Computed values

Task: estimate the r2SCAN+rVV10 result for CsLiZrCl6 (space group P-31c).
Answer: electrons per atom (filled shells, Cs 5p) 6.0, band centre from the valence band top (filled shells, Cs 5p) -5.74 eV, electrons per atom (filled shells, Zr 4d) 2.3, electrons per atom (filled shells, Cl 3p) 5.5 and band centre from the valence band top (filled shells, Cl 3p) -1.14 eV

Task: estimate the r²SCAN result for Ca2NiZn4Ga3 (space group P-4m2, No. 115).
Answer: unscreened plasma energy of free electrons 5.15 eV, least unscreened plasma energy over polarisations 3.86 eV, lowest plasmon 12.89 eV, plasmonic quality −ε1/ε2 at 633 nm 0.45, sunlight absorbed by an opaque piece 33 % and daylight through a 10 nm film 27 %